Calculated properties

Q: What does r²SCAN+rVV10 give for InMoS2 (space group P63/mmc)?
A: The g(EF) is 0.39 per eV per atom.

Q: What does r2SCAN meta-GGA give for Ca3PtO6 (space group R-3)?
A: The g(EF) is 0.56 per eV per atom.

Q: What does r2SCAN meta-GGA give for MnZn6Al (space group P4/mmm)?
A: The g(EF) is 0.30 per eV per atom.

Q: What does r2SCAN meta-GGA give for Y2AlSi (space group P21/m)?
A: The g(EF) is 0.35 per eV per atom.

Q: What does r2SCAN meta-GGA give for Ru2PdGa4 (space group I4/mmm)?
A: The g(EF) is 0.40 per eV per atom.

Q: What does r2SCAN meta-GGA give for Y2Fe5B4 (space group Fmmm)?
A: The g(EF) is 0.28 per eV per atom.

Q: What does r2SCAN meta-GGA give for ScHfNi2 (space group Amm2)?
A: The g(EF) is 0.57 per eV per atom.

Task: estimate the r2SCAN meta-GGA result for La2Pt (space group Cmc21).
Answer: g(EF) 1.11 per eV per atom

Task: estimate the r2SCAN meta-GGA result for AgAu4Zn10 (space group R-3m).
Answer: g(EF) 0.30 per eV per atom

Task: estimate the r2SCAN meta-GGA result for Y8CSe3S4 (space group R-3m).
Answer: g(EF) 0.40 per eV per atom

Q: What does r2SCAN meta-GGA give for La2PdPtSi4 (space group Amm2)?
A: The g(EF) is 0.35 per eV per atom.

Q: What does r2SCAN meta-GGA give for Zr3InC (space group Cmcm)?
A: The g(EF) is 0.61 per eV per atom.

Task: estimate the r2SCAN meta-GGA result for Ti8Al4CO3 (space group P-3m1).
Answer: g(EF) 0.55 per eV per atom

Q: What does r2SCAN meta-GGA give for Fe2AsP (space group Pmc21)?
A: The g(EF) is 0.090 per eV per atom.

Task: estimate the r2SCAN meta-GGA result for HfFe8Al3 (space group P3m1).
Answer: g(EF) 0.49 per eV per atom

Task: estimate the r2SCAN meta-GGA result for TiMn3Pd12 (space group P4/mmm).
Answer: g(EF) 0.67 per eV per atom

Task: estimate the r2SCAN meta-GGA result for TbAsSe (space group Pnma).
Answer: g(EF) 0.005 per eV per atom

Q: What does r2SCAN meta-GGA give for Y2Ni3Si (space group P63/mmc)?
A: The g(EF) is 0.52 per eV per atom.

Task: estimate the r2SCAN meta-GGA result for SrMg2Zn (space group Cmcm).
Answer: g(EF) 0.54 per eV per atom

Q: What does r2SCAN meta-GGA give for LaAg6Al2 (space group P4/mmm)?
A: The g(EF) is 0.39 per eV per atom.

Task: estimate the r2SCAN meta-GGA result for CaY5S6 (space group C2/m).
Answer: g(EF) 0.38 per eV per atom

Q: What does r2SCAN meta-GGA give for CaTa4N6 (space group Cmcm)?
A: The g(EF) is 0.16 per eV per atom.

Q: What does r2SCAN meta-GGA give for Y2Zn16In (space group R3m)?
A: The g(EF) is 0.18 per eV per atom.

Task: estimate the r2SCAN meta-GGA result for Co6ZnIn5 (space group Cmmm).
Answer: g(EF) 0.35 per eV per atom

Task: estimate the r2SCAN meta-GGA result for Ta6WRu5 (space group Immm).
Answer: g(EF) 0.81 per eV per atom

Task: estimate the r2SCAN meta-GGA result for Sc6Sn2As (space group P-62m).
Answer: g(EF) 0.87 per eV per atom

Task: estimate the r2SCAN meta-GGA result for Sr2HfIrO6 (space group Fm-3m).
Answer: g(EF) 0.31 per eV per atom

Task: estimate the r2SCAN meta-GGA result for Ni3Rh2Te8 (space group C2/m).
Answer: g(EF) 0.53 per eV per atom

Q: What does r²SCAN+U give for BiPuO4 (space group I41/amd)?
A: The g(EF) is 0.26 per eV per atom.

Q: What does r2SCAN meta-GGA give for VMo2 (space group I4/mmm)?
A: The g(EF) is 0.48 per eV per atom.

Task: estimate the r2SCAN meta-GGA result for ScZnIn (space group Imm2).
Answer: g(EF) 0.49 per eV per atom

Task: estimate the r2SCAN meta-GGA result for Ce8CN3Cl4 (space group R-3m).
Answer: g(EF) 0.72 per eV per atom